| Formula | System | Method | Remark | Result |
|---|---|---|---|---|
| amorphous 10:1:1 indium-gallium-zinc oxide | O atom (neighbours In at 2.04 Å (which has 6 O), In at 2.05 Å (5 O), In at 2.11 Å (6 O)), sample 5, generated by quenching, no defect introduced, smeared by 1 eV, energy axis anchored to the peak position measured for ZnO | r2SCAN with a full core hole | such values missed their lab check; a learned potential made the glass | O K-edge onset energy (σ = 0.25 Mb) 531.36 eV; intensity-weighted mean energy of the O K-edge absorption (528–548 eV) 538.47 eV; O K-edge XAS peak position (1st of 3 peaks) 533.2 eV; hν at the 2nd of 3 O K-edge absorption maxima 537.2 eV; O K-edge absorption peak energy (3rd of 3 peaks) 539.2 eV |
| amorphous 2:1:3 indium-gallium-zinc oxide | O atom (neighbours Zn at 1.97 Å (which has 4 O), In at 2.03 Å (5 O), In at 2.13 Å (6 O)), sample 6, generated by quenching, no defect introduced, smeared by 1 eV, energy axis anchored to the peak position measured for ZnO | LAK with a full core hole on r2SCAN geometries | such values missed their lab check; a learned potential made the glass | O K-edge onset energy (σ = 0.25 Mb) 531.20 eV; intensity-weighted mean energy of the O K-edge absorption (528–548 eV) 538.37 eV; O K-edge XAS peak position (1st of 2 peaks) 533.9 eV; hν at the 2nd of 2 O K-edge absorption maxima 539.3 eV |
| amorphous Ga2O3 | O atom (neighbours Ga at 1.82 Å (which has 4 O), Ga at 1.87 Å (4 O), Ga at 2.11 Å (6 O)), defect-free, quenched sample 5, 1 eV broadening, energy scale calibrated to ZnO's measured peak | r2SCAN with a full core hole | such values missed their lab check; a learned potential made the glass | O K-edge onset energy (σ = 0.25 Mb) 532.34 eV; intensity-weighted mean energy of the O K-edge absorption (528–548 eV) 538.69 eV; O K-edge XAS peak position (1st of 2 peaks) 534.1 eV; hν at the 2nd of 2 O K-edge absorption maxima 538.9 eV |
| amorphous InZnO_x (In/Zn = 5/1) | O atom (of a hydroxyl; neighbours In at 2.10 Å (which has 4 O), In at 2.29 Å (6 O), In at 2.38 Å (6 O); H at 1.002 Å; 1.0 Å from the defect) at interstitial H (charge +1; as a hydroxyl; nearest metals In at 2.5 Å, In at 2.7 Å, In at 2.8 Å, In at 2.8 Å and In at 2.9 Å), smeared by 1 eV, energy axis anchored to the peak position measured for ZnO | r2SCAN with half a core hole | such values missed their lab check; a learned potential made the glass | O K-edge onset energy (σ = 0.25 Mb) 533.05 eV; intensity-weighted mean energy of the O K-edge absorption (528–548 eV) 539.76 eV; O K-edge XAS peak position (1st of 2 peaks) 534.7 eV; hν at the 2nd of 2 O K-edge absorption maxima 539.6 eV |
| amorphous GaZnO_x (Ga/Zn = 2/1) | O atom (neighbours Ga at 1.84 Å (which has 5 O), Ga at 1.89 Å (5 O), Zn at 1.94 Å (5 O)), sample 5, generated by quenching, no defect introduced, smeared by 1 eV, energy axis anchored to the peak position measured for ZnO | r2SCAN with half a core hole | such values missed their lab check; a learned potential made the glass | O K-edge onset energy (σ = 0.25 Mb) 532.70 eV; intensity-weighted mean energy of the O K-edge absorption (528–548 eV) 539.21 eV; O K-edge XAS peak position (1st of 3 peaks) 534.9 eV; hν at the 2nd of 3 O K-edge absorption maxima 538.3 eV; O K-edge absorption peak energy (3rd of 3 peaks) 543.0 eV |
| amorphous GaZnO_x (Ga/Zn = 5/1) | O atom (of those within 4 Å) whose 1s level changes most at an O vacancy (charge 0) | r2SCAN with a full core hole | such values missed their lab check; a learned potential made the glass; some sites include a lasting rearrangement of the glass | arithmetic mean of the oxygen K-edge onsets of 32 sites (defined at 0.25 Mb, 1 eV spectral broadening, energy axis calibrated with the measured ZnO peak) 532.33 eV; minimum O K-edge absorption onset over 32 sites (cross-section threshold 0.25 Mb, 1 eV broadening, calibrated to the measured ZnO peak) 531.49 eV; maximum O K-edge absorption onset over 32 sites (cross-section threshold 0.25 Mb, 1 eV broadening, calibrated to the measured ZnO peak) 533.25 eV; O K-edge NEXAFS onset scatter (1σ, N = 32 sites) 0.45 eV; mean O K-edge absorption onset over the 3 sites bonded to 2 Ga (cross-section threshold 0.25 Mb, 1 eV broadening, calibrated to the measured ZnO peak) 531.64 eV; mean O K-edge onset energy of the 14 sites coordinated by 2 Ga and 1 Zn (at a cross section of 0.25 Mb, 1 eV broadening, aligned to the experimental ZnO peak) 532.35 eV |
| amorphous 1:3:6 indium-gallium-zinc oxide | random O atom, pristine structure | r2SCAN with half a core hole | such values missed their lab check; a learned potential made the glass | mean O K-edge onset energy of the 9 sites coordinated by 1 Ga and 2 Zn (at a cross section of 0.25 Mb, 1 eV broadening, aligned to the experimental ZnO peak) 532.18 eV; mean O K-edge onset energy of the 9 sites coordinated by 1 Ga and 3 Zn (at a cross section of 0.25 Mb, 1 eV broadening, aligned to the experimental ZnO peak) 532.49 eV; mean O K-edge onset energy of the 3 sites coordinated by 1 In and 2 Ga (at a cross section of 0.25 Mb, 1 eV broadening, aligned to the experimental ZnO peak) 532.58 eV; mean O K-edge NEXAFS onset of the 6 sites having 1 In, 1 Ga and 1 Zn as bonded neighbours (threshold of 0.25 Mb, spectra broadened by 1 eV and calibrated to the experimental peak of ZnO) 531.95 eV; mean O K-edge NEXAFS onset of the 7 sites having 1 In, 1 Ga and 2 Zn as bonded neighbours (threshold of 0.25 Mb, spectra broadened by 1 eV and calibrated to the experimental peak of ZnO) 531.98 eV; mean O K-edge onset energy of the 3 sites coordinated by 1 In and 2 Zn (at a cross section of 0.25 Mb, 1 eV broadening, aligned to the experimental ZnO peak) 531.44 eV |
| amorphous InGaO_x (In/Ga = 2/1) | O atom (neighbours Ga at 1.97 Å (which has 6 O), In at 2.06 Å (5 O), In at 2.22 Å (6 O), Ga at 2.30 Å (5 O); 2.05 Å from the defect) at an O vacancy (charge +2; the missing O was bonded to 2 In and 1 Ga; nearest metals In at 2.2 Å, In at 2.2 Å, Ga at 2.9 Å, In at 3.1 Å and Ga at 3.2 Å), smeared by 1 eV, energy axis anchored to the peak position measured for ZnO | LAK with a full core hole on r2SCAN geometries | such values missed their lab check; a learned potential made the glass | O K-edge onset energy (σ = 0.25 Mb) 531.15 eV; intensity-weighted mean energy of the O K-edge absorption (528–548 eV) 538.54 eV; O K-edge XAS peak position (1st of 3 peaks) 534.6 eV; hν at the 2nd of 3 O K-edge absorption maxima 538.5 eV; O K-edge absorption peak energy (3rd of 3 peaks) 541.8 eV |
| amorphous InGaZnO₄ cooled from the melt at 3 K/ps | O atom (neighbours Zn at 2.06 Å (which has 4 O), In at 2.11 Å (6 O), In at 2.23 Å (6 O), In at 2.29 Å (6 O)), sample 8, generated by quenching, no defect introduced, smeared by 1 eV, energy axis anchored to the peak position measured for ZnO | r2SCAN with half a core hole | such values missed their lab check; a learned potential made the glass | O K-edge onset energy (σ = 0.25 Mb) 531.28 eV; intensity-weighted mean energy of the O K-edge absorption (528–548 eV) 538.21 eV; O K-edge XAS peak position (1st of 2 peaks) 533.2 eV; hν at the 2nd of 2 O K-edge absorption maxima 538.7 eV |
| amorphous 3:1:1 indium-gallium-zinc oxide | O atom (of a hydroxyl; neighbours In at 2.18 Å (which has 6 O), In at 2.23 Å (5 O), In at 2.32 Å (5 O); H at 0.998 Å; 1.0 Å from the defect) at interstitial H (charge +1; as a hydroxyl; nearest metals In at 2.6 Å, Ga at 2.7 Å, In at 2.7 Å, In at 2.9 Å and In at 3.0 Å), smeared by 1 eV, energy axis anchored to the peak position measured for ZnO | r2SCAN with half a core hole | such values missed their lab check; a learned potential made the glass | O K-edge onset energy (σ = 0.25 Mb) 533.10 eV; intensity-weighted mean energy of the O K-edge absorption (528–548 eV) 540.06 eV; O K-edge XAS peak position (1st of 3 peaks) 534.8 eV; hν at the 2nd of 3 O K-edge absorption maxima 537.6 eV; O K-edge absorption peak energy (3rd of 3 peaks) 540.2 eV |
| amorphous 4:1:1 indium-gallium-zinc oxide | O atom (neighbours In at 2.07 Å (which has 6 O), In at 2.16 Å (6 O), In at 2.23 Å (6 O), In at 2.41 Å (6 O)), sample 7, generated by quenching, no defect introduced, smeared by 1 eV, energy axis anchored to the peak position measured for ZnO | LAK with a full core hole on r2SCAN geometries | such values missed their lab check; a learned potential made the glass | O K-edge onset energy (σ = 0.25 Mb) 531.34 eV; intensity-weighted mean energy of the O K-edge absorption (528–548 eV) 538.35 eV; O K-edge XAS peak position (1st of 2 peaks) 533.0 eV; hν at the 2nd of 2 O K-edge absorption maxima 539.5 eV |
| amorphous GaZnO_x (Ga/Zn = 1/5) | O atom (neighbours Ga at 1.88 Å (which has 4 O), Zn at 1.93 Å (4 O), Zn at 2.09 Å (4 O), Zn at 2.10 Å (4 O); 1.54 Å from the defect) at an O vacancy (charge +2; the missing O was bonded to 1 Ga and 3 Zn; nearest metals Zn at 1.8 Å, Zn at 2.1 Å, Zn at 2.3 Å, Ga at 2.5 Å and Zn at 3.2 Å), smeared by 1 eV, energy axis anchored to the peak position measured for ZnO | LAK with a full core hole on r2SCAN geometries | such values missed their lab check; a learned potential made the glass | O K-edge onset energy (σ = 0.25 Mb) 532.19 eV; intensity-weighted mean energy of the O K-edge absorption (528–548 eV) 538.61 eV; O K-edge XAS peak position (1st of 2 peaks) 534.3 eV; hν at the 2nd of 2 O K-edge absorption maxima 540.6 eV |
| amorphous 2:1:2 indium-gallium-zinc oxide | O atom (neighbours Zn at 1.91 Å (which has 4 O), Ga at 1.94 Å (5 O), Ga at 1.97 Å (5 O), Zn at 2.25 Å (5 O)), sample 6, generated by quenching, no defect introduced, smeared by 1 eV, energy axis anchored to the peak position measured for ZnO | LAK with a full core hole on r2SCAN geometries | such values missed their lab check; a learned potential made the glass | O K-edge onset energy (σ = 0.25 Mb) 532.50 eV; intensity-weighted mean energy of the O K-edge absorption (528–548 eV) 539.12 eV; O K-edge XAS peak position (1st of 3 peaks) 534.2 eV; hν at the 2nd of 3 O K-edge absorption maxima 540.7 eV; O K-edge absorption peak energy (3rd of 3 peaks) 546.1 eV |
| amorphous In-Zn oxide (In:Zn = 1:2) | O atom (neighbours Zn at 1.96 Å (which has 4 O), Zn at 1.99 Å (4 O), In at 2.20 Å (5 O), In at 2.26 Å (6 O)), defect-free, quenched sample 2, 1 eV broadening, energy scale calibrated to ZnO's measured peak | LAK with a full core hole on r2SCAN geometries | such values missed their lab check; a learned potential made the glass | O K-edge onset energy (σ = 0.25 Mb) 531.64 eV; intensity-weighted mean energy of the O K-edge absorption (528–548 eV) 538.23 eV; O K-edge XAS peak position (1st of 3 peaks) 533.4 eV; hν at the 2nd of 3 O K-edge absorption maxima 540.8 eV; O K-edge absorption peak energy (3rd of 3 peaks) 543.7 eV |
| amorphous InGaO_x (In/Ga = 1/1) | O atom (neighbours Ga at 1.85 Å (which has 4 O), In at 2.10 Å (5 O), In at 2.18 Å (6 O); 3.98 Å from the defect) at an O vacancy (charge +2; the missing O was bonded to 3 Ga; nearest metals Ga at 2.0 Å, Ga at 2.2 Å, Ga at 2.3 Å, Ga at 3.2 Å and In at 3.5 Å), smeared by 1 eV, energy axis anchored to the peak position measured for ZnO | r2SCAN with half a core hole | such values missed their lab check; a learned potential made the glass | O K-edge onset energy (σ = 0.25 Mb) 531.35 eV; intensity-weighted mean energy of the O K-edge absorption (528–548 eV) 538.57 eV; O K-edge XAS peak position (1st of 5 peaks) 532.8 eV; hν at the 2nd of 5 O K-edge absorption maxima 534.2 eV; O K-edge absorption peak energy (3rd of 5 peaks) 537.4 eV; energy of the 4th of 5 peaks in the oxygen K-edge X-ray absorption spectrum 538.7 eV |
| amorphous 1:3:2 indium-gallium-zinc oxide | O atom (of a hydroxyl; neighbours Ga at 1.95 Å (which has 4 O), Zn at 2.00 Å (5 O), Zn at 2.22 Å (4 O); H at 1.003 Å; 1.0 Å from the defect) at interstitial H (charge +1; as a hydroxyl; nearest metals Ga at 2.3 Å, Zn at 2.4 Å, Zn at 2.5 Å, Zn at 2.7 Å and Ga at 2.9 Å), smeared by 1 eV, energy axis anchored to the peak position measured for ZnO | r2SCAN with half a core hole | such values missed their lab check; a learned potential made the glass; includes a lasting rearrangement of the glass | O K-edge onset energy (σ = 0.25 Mb) 534.23 eV; intensity-weighted mean energy of the O K-edge absorption (528–548 eV) 540.50 eV; O K-edge XAS peak position (1st of 3 peaks) 536.4 eV; hν at the 2nd of 3 O K-edge absorption maxima 541.1 eV; O K-edge absorption peak energy (3rd of 3 peaks) 546.4 eV |